Task: estimate the r2SCAN result for a (1 1 0) slab of AlCsSe2 [#40] (13.8 Å film).
Answer: ionization energy 5.16 eV

Task: estimate the LDA result for a (0 1 0) slab of ZnHgMgS3 [#44] (4.0 Å film).
Answer: ionization energy 6.14 eV

Task: estimate the WC result for a (1 0 0) slab of HfGeO4 [#113] (4.6 Å film).
Answer: ionization energy 7.73 eV

Task: estimate the r²SCAN+D3(BJ) result for a (10-10) slab of Al2O3 [#194] (5.2 Å film).
Answer: ionization energy 6.79 eV

Task: estimate the HSE06 result for a (0 1 0) slab of SnPbSr2O6 [#14] (5.9 Å film).
Answer: ionization energy 6.22 eV

Task: estimate the vdW-DF2 result for a (1 0 0) slab of FeWBaP2 [#119] (3.8 Å film).
Answer: ionization energy 4.50 eV

Task: estimate the HSE06 result for a substitutional Ga impurity at the Zn site (GaZn) in a sheet of ZnSnSSe (1 in 9) (remark: doubtful: the run may have ended in a false, metastable or unconverged electronic or spin state).
Answer: ionization energy 4.05 eV

Task: estimate the r2SCAN result for the (001) surface of Cr2TeO6 [P42/mnm] (18.3 Å film).
Answer: ionization energy 7.33 eV

Q: What does HLE16 give for the (11-20) surface of LiAgC2 [P-6m2] (7.5 Å film)?
A: The ionization energy is 7.81 eV.

Q: What does HSE06 give for a (1 1 0) slab of ordered PbS0.8Se0.2 [#87] (13.3 Å film)?
A: The ionization energy is 4.92 eV.

Task: estimate the HSE06 result for a substitutional Zn impurity at the As site (ZnAs) (site 2 of 2) in a sheet of As2S2Se (1 in 8).
Answer: ionization energy 6.20 eV

Task: estimate the r2SCAN result for the (001) surface of Na4LiI5 [Immm] (11.2 Å film).
Answer: ionization energy 5.85 eV